Calculated properties

oxygen vacancy in amorphous Ga–Zn–O (Ga:Zn = 5:1) by DFT (r2SCAN) (remark: a learned potential made the glass; not checked against measurements; the RPA puts such levels lower in energy) -> sample-to-sample standard deviation of the +2/0 charge-state transition level, between the ground-state sites of each charge 0.15 eV
monoclinic ZrO<sub>2</sub>(-111), hydroxylated (4.5 bridging OH per nm²), reaction O-H* + MoCl5 → O-MoCl4* + HCl at a full inhibitor layer of acetylacetone (enol) (bound by Hacac + OH* → C5H7O2* + H2O; 3.0 per nm²), less one molecule per cell,, 1.33 nm² cell by optB88-vdW//r2SCAN+rVV10 (remark: not checked against measurements; the reference layer relaxed to a lower form) -> reaction energy from the separated reactants to the adsorbed products -1.39 eV, E(separated products) − E(separated reactants) -1.46 eV
Ti(NH)Cl<sub>4</sub>*-to-Ti(HCl)NCl<sub>3</sub>* step over the N/Ti-terminated TiN(100) facet by rev-vdW-DF2 (remark: this method puts whole depositions too far uphill) -> ΔE of reaction with adsorbates at infinite separation 1.38 eV
the reaction Al(CH3)3* + TiF4* → Al(CH3)3F* + TiF3* on Al-terminated γ-TiAl(110) by r2SCAN+rVV10//rev-vdW-DF2 (remark: this method puts whole depositions too far uphill; the energy of spin polarization is rev-vdW-DF2's; the slab's lower magnetic state isn't used) -> ΔE of reaction with adsorbates at infinite separation 0.98 eV
thermal ALD of CoSi2 on Si-terminated CoSi2(111) from CoCp(CO)2, then SiH3CH3, doses: 10 Pa for 2 s then 100 Pa for 10 s, with 5 s purges by a mean-field microkinetic model on rev-vdW-DF2 (worse than guessing on published processes) (remark: this model missed its lab check; growth from the precursor alone may be false; the model has no sink for the precursor's carbon, so any that stays limits growth; no growth of CoSi2, with solid C favoured; that may be false, as this functional puts deposition too far uphill; not yet steady) -> net Co gain per ALD cycle at a substrate temperature of 200 °C 0.00 atoms/nm², net Si gain per ALD cycle at a substrate temperature of 200 °C 0.031 atoms/nm²
gas-phase reaction [Li(OiPr)]2 → 2 Li(OiPr) by a collision-limit estimate on ωB97M-V//PBE0-D3(BJ) (remark: not checked against measurements) -> upper bound on log10(k∞/s⁻¹) at 200 °C -7.1, upper bound on log10(k∞/s⁻¹) at 300 °C -2.5, upper bound on log10(k∞/s⁻¹) at 400 °C 0.7
amorphous In-Ga-Zn-O (In:Ga:Zn = 4:2:3), O atom (bonded to 3 In; 3.12 Å from the defect) at interstitial H (charge -1; as H on metal; nearest metals In at 1.8 Å, In at 2.0 Å, Ga at 2.8 Å, Zn at 3.3 Å and Zn at 3.4 Å) by DFT (r2SCAN) (remark: not checked against measurements; a learned potential made the glass; usually not the lowest form at this charge; includes a lasting rearrangement of the glass; without the cell's charged background, about 0.2 eV higher per unit of positive charge; with the core hole its sign may differ) -> initial-state contribution to the O 1s binding energy shift from the average over O atoms in the defect-free film 0.10 eV, change in the atom's initial-state O 1s binding energy on introducing the defect -0.19 eV
a shorted capacitor of tetragonal (P4mm) KNbO3 (001) between Ag(001) electrodes, 17 cation planes thick, ending in KO, fcc Ag strained to fit the film, abrupt single-domain model, planes counted from the interface that the polarization points away from by r2SCAN+rVV10 (remark: not checked against measurements) -> layer-projected DOS at the Fermi energy, cation layer 13 3.1e-06 per eV per cation, layer-projected DOS at the Fermi energy, cation layer 14 0.00074 per eV per cation, layer-projected DOS at the Fermi energy, cation layer 15 9e-05 per eV per cation, layer-projected DOS at the Fermi energy, cation layer 16 0.0081 per eV per cation, layer-projected DOS at the Fermi energy, cation layer 17 0.0087 per eV per cation
gaseous TiCl3(OCH2CF3), name: trichloro(2,2,2-trifluoroethoxo)titanium by binary-encounter-Bethe (BEB) theory on Hartree-Fock orbitals with an ωB97M-V threshold (remark: not checked against measurements; Hartree-Fock's electronic state may differ from DFT's) -> total electron-impact ionization cross section at 12 eV 0.0556 Å², total electron-impact ionization cross section at 15 eV 1.04 Å², total electron-impact ionization cross section at 20 eV 4.55 Å², total electron-impact ionization cross section at 30 eV 10.4 Å², total electron-impact ionization cross section at 50 eV 16.2 Å², total electron-impact ionization cross section at 70 eV 18.1 Å²
bare Ru(0001), reaction AlMe2(OiPr) → C5H12AlO* + H* (by C-H scission; AlMe2(OiPr) = isopropoxodimethylaluminium), 1.01 nm² cell by optB88-vdW//r2SCAN+rVV10 (remark: not checked against measurements) -> reaction energy from the separated reactants to the adsorbed products -2.81 eV
zinc telluride, complex formed by H at an interstitial site and a N-on-Te substitution (H<sub>i</sub>–N<sub>Te</sub>), charge 0, C3v symmetry, atom: the defect's N, with 1 H and 3 Zn as neighbours by DFT (r2SCAN) -> highest single-atom vibrational wavenumber with all other atoms frozen 915 cm^-1, second-highest vibrational wavenumber from the single-atom partial Hessian (all other atoms frozen) 508 cm^-1, ν̃_E (softest axis, all other atoms fixed) 507 cm^-1
ZrNCl (β form, freestanding monolayer) with Re in place of one Zr atom by r2SCAN+rVV10 (remark: depends on the cell's size; the carrier is lower when delocalised; such values missed their lab check) -> (−/2−) CTL above the VBM 3.43 eV, (−/2−) CTL below the CBM -1.24 eV, (-1/-2) charge transition level relative to the vacuum level -3.52 eV
wurtzite ZnO co-doped with Na (4.17% of cation sites) and In (4.17% of cation sites), stress-free, one quasi-random Zn44Na2In2O48 cell by r2SCAN+rVV10 (remark: not checked against measurements) -> lattice parameter a 3.254 angstrom, lattice parameter c 5.216 angstrom
Cl-covered Pt(111) at a coverage of 7.5 Cl atoms/nm², starting from the clean surface, 0.80 nm² cell by r2SCAN+rVV10 (remark: r2SCAN+rVV10's magnetism here may be an artefact) -> ⟨q<sub>Bader</sub>⟩ before modification, surface Pt sites taking up 1 added Cl -0.05 e, q_Pt from Bader analysis, averaged over surface Pt with 1 bonded added Cl, after modification 0.14 e, d<sub>bb</sub>(Pt–Pt), mean over intact back bonds, before modification, surface Pt bonded to 1 added Cl 2.782 angstrom, d<sub>bb</sub>(Pt–Pt), mean over intact back bonds, after modification, surface Pt bonded to 1 added Cl 2.785 angstrom
gas-phase ion-pair formation e⁻ + SnMe2(OH) → SnMe(OH)⁺ + CH3⁻ + e⁻ by CCSD(T)//ωB97X-D3(BJ) (remark: not checked against measurements) -> thermochemical reaction threshold ΔE(0 K) 9.47 eV
neutral F loss channel in DEA to gaseous SnF<sub>4</sub>(C<sub>2</sub>H<sub>4</sub>) leaving SnF<sub>3</sub>(C<sub>2</sub>H<sub>4</sub>)⁻ as a loosely bound complex by PBE0-D3(BJ)//ωB97X-D3(BJ) (remark: not checked against measurements) -> thermochemical reaction threshold ΔE(0 K) 0.50 eV
hydroxyl-covered anatase TiO<sub>2</sub>(001) with a terminal OH density of 4.7 × 10¹⁴ cm⁻², Ti atom (in Cl3Ti; bonded to 3 Cl, and to 2 O of the surface) of the adsorbed product of the step O-H* + TiCl4 → O-TiCl3* + HCl, coverage 0.78 per nm² by HSE06 ΔSCF on r2SCAN+rVV10 geometries (remark: not checked against measurements; the real surface's full reconstruction is left out; the product may have lower forms; less sure, as electrons probably drifted into a level that the hole pulls down; less sure for a transition metal in a compound) -> Ti 2p3/2 XPS peak shift in binding energy, referenced to Ti with 4 bonded Cl neighbours in TiCl<sub>4</sub> vapour -1.43 eV
aqueous conversion of [RuO(H2O)5]²⁺ (octahedral, triplet) to [Ru(OH)2(H2O)4]²⁺ (octahedral, singlet), balanced by liquid water by LC-ωPBE-D3(BJ)/SMD//B3LYP-D4 with no outer waters (remark: not checked against measurements) -> standard Gibbs free energy change at 25 °C 29.3 kJ/mol
splitting of surface-bound NH<sub>3</sub> into surface-bound NH<sub>2</sub> and H on the molybdenum (110) surface already carrying 2.3 cyclopentadienyl ligands per square nanometer, 1.75 nm² cell by r2SCAN+rVV10//rev-vdW-DF2 (remark: not checked against measurements) -> ΔE of reaction with adsorbates at infinite separation -1.11 eV
gaseous AlMe2(OH), name: hydroxodimethylaluminium by ωB97X-D3(BJ) -> ZPE correction 2.314 eV
wurtzite GaN(0001) capacitor with W-terminated WN(0001) electrodes under short-circuit boundary conditions, 8 cation planes thick, NiAs-type WN strained to fit the film, single domain by r2SCAN+rVV10 (remark: not checked against measurements; an interface reacted) -> out-of-plane strain at the film centre with respect to bulk constrained to the same in-plane lattice 0.0 %
amorphous SiO<sub>2</sub> with F (rearranged, 2.8 HF adsorbed per nm²), removal of one surface atom as H2O(g), 1.45 nm² cell by rev-vdW-DF2//r2SCAN+rVV10 (remark: not checked against measurements; a rebuilt layer, which a real surface needn't reach; an upper bound; one patch of a glass that a learned potential made) -> energy cost of removal at the easiest site found, with any ligands abstracted from the surface 0.46 eV
pristine rhodium (111) substrate, surface Rh atom (bonded to 9 Rh, and to Cl of the adsorbate; 0.1 Å above the adsorbate-free surface's top heavy atom) beside intact adsorbed HfCl4, coverage 1.01 per nm² by r2SCAN ΔSCF on r2SCAN+rVV10 geometries (remark: its lab check passed, but had no case like this) -> E<sub>B</sub>(Rh 3d5/2) (E<sub>F</sub> = 0, calibrated to one experimental line) 307.01 eV, Rh 3d5/2 binding energy shift relative to the substrate peak -0.21 eV, initial-state contribution to the Rh 3d5/2 core-level shift relative to the substrate peak -0.31 eV, final-state (screening) contribution to the Rh 3d5/2 binding energy shift from the substrate line 0.10 eV
hydrogen interstitial (H_i) in a-In-Ga-Zn-O with In:Ga:Zn = 5:1:3, 168-atom sample no. 4, Fermi level at the conduction band minimum, against ½H2 by DFT (r2SCAN) (remark: a learned potential made the glass; not checked against measurements) -> formation energy E^f[X^q] of the lowest-energy site, q = +1 -1.49 eV, lowest formation energy over sites at charge -1, considering only hydride configurations at -1 1.14 eV
reaction cyclo[CCHCHCHCH]* → cyclo[CCCHCHCH]* + H* on Al/Sc-terminated Al3Sc(111) precovered with 13.8 Al per nm², 1.16 nm² cell by r2SCAN+rVV10//rev-vdW-DF2 (remark: the same calculation in rev-vdW-DF2 missed its lab check on clean surfaces' barriers) -> activation energy from the adsorbed reactant 1.04 eV, ΔE<sub>a</sub>,app (covered − clean), with gas-phase reference states 0.41 eV
silicon, substitutional Sc (Sc<sub>Si</sub>), net spin 0 μB at charge +1 and 1 μB at charge 0, in a metastable form at charge 0 by HSE06 + one-dimensional multiphonon theory (remark: it has rearranged away from the named sites; other routes probably dominate; such values missed their lab check badly, and real capture can be far faster) -> direct nonradiative multiphonon hole capture cross section at T = 300 K, initial charge state 0 4.3e-18 cm², direct nonradiative multiphonon hole capture cross section at T = 150 K, initial charge state 0 3.6e-19 cm², direct nonradiative multiphonon hole capture cross section at T = 450 K, initial charge state 0 2.2e-17 cm², nonradiative hole capture coefficient at 300 K, direct multiphonon emission, for a centre initially in charge state 0 6.6e-11 cm³/s, apparent activation energy E<sub>σ</sub> for hole capture at charge 0, from the cross-section near 300 K 0.11 eV
clean Cu(111) vs. SiOCH modelled as methylated a-SiO<sub>2</sub> with 2.8 Si-CH<sub>3</sub>/nm² and 1.4 OH/nm², initial uptake of bis(ethylcyclopentadienyl)ruthenium after the inhibitor pyrrole (100 Pa; a full layer wherever it stays), precursor at 10 Pa by transition-state theory on r2SCAN+rVV10 (no better than guessing on published processes) (remark: this method missed its lab check on sticking probabilities; first steps on ideal surfaces, not a film's selectivity; one patch of a glass that a learned potential made; the limits are for a further step that takes 1 s or no time; the slab may have a lower form; this approach missed its lab check on selectivity; uptake on Cu(111) is rough; uptake on SiOCH may be too high) -> lower bound on log10 of the ratio of uptake rates, Cu(111) to SiOCH, at 150 °C 3.6, upper estimate of log10 of the uptake rate on Cu(111) relative to SiOCH at 150 °C 7.5
reaction cyclo[CCCCHCHCH]* → CCHCHCHCC* on Si-terminated tetragonal WSi2(112) by RPBE//rev-vdW-DF2 (remark: not checked against measurements) -> ΔE of reaction with adsorbates at infinite separation 1.15 eV
isolated system of one neutral hydrogen atom and one neutral xenon atom, lowest electronic state found, relative to the separate atoms by scalar-relativistic PBE0 (remark: not checked against measurements) -> interaction energy at a separation of 0.05 Å 10035.5 eV, interaction energy at a separation of 0.07 Å 6262.9 eV, interaction energy at a separation of 0.1 Å 3635.2 eV, interaction energy at a separation of 0.125 Å 2519.9 eV, interaction energy at a separation of 0.15 Å 1847.1 eV, interaction energy at a separation of 0.2 Å 1109.6 eV
Rh2Si (Pnma) by DFT (r2SCAN) (remark: not checked against measurements) -> electron-phonon coupling constant λ 0.502, λ<sub>tr</sub> (∥ a) 0.511, transport electron-phonon coupling constant λ<sub>tr</sub> along b 0.500, transport EPC constant λ<sub>tr</sub> (c axis) 0.502, ω<sub>log</sub> 17.2 meV
amorphous Al<sub>2</sub>O<sub>3</sub> with 7.2 OH/nm², reaction MoCl5 → MoCl4* + Cl* at a full inhibitor layer of butylsilane (bound by SiH3(nBu) + H* → SiC4H11* + H2; 2.7 per nm²), 1.11 nm² cell, gas at 10 Pa by transition-state theory on optB88-vdW//r2SCAN+rVV10 (remark: not checked against measurements; an unconfirmed saddle; one patch of a glass that a learned potential made; the slab has a lower form; with estimated vibrations) -> log10(k/s⁻¹) from the adsorbed state at 400 °C 4.8
metal-ferroelectric-metal stack of (111)-oriented Pca2_1 Hf<sub>0.5</sub>Zr<sub>0.5</sub>O<sub>2</sub> and Ir(111) electrodes at zero bias, 8 cation planes thick, ordered alloy, fcc Ir strained to fit the film, abrupt single-domain model, polarization counted from cubic fluorite by PBEsol with a finer k-mesh on r2SCAN+rVV10 geometries (remark: the same calculation in r2SCAN+rVV10 missed its lab check; includes any change in the interface's bonding) -> change in electron Schottky barrier height on polarization reversal (P away from minus toward the electrode) -0.12 eV